[DFT (PBEsol)] AsCuN2 (I-42d, tetragonal): volume = 11.1 Å³ per atom